Computed values

compound & case & functional & shortest bond from adsorbate Si to surface Ru [Å] & shortest bond from adsorbate Si to surface Si [Å] & shortest bond from adsorbate H to surface Ru [Å] & longest Si-H bond length within the adsorbate [Å] & Si-I bond length within the adsorbate [Å] \\
\hline
SiH2I adsorbed on Ru/Si-terminated CsCl-type RuSi(110) precovered with 5.1 I per nm² & 0.97 nm² cell & rev-vdW-DF2 & 2.43 & 2.81 & 1.72 & 1.70 & 2.48 \\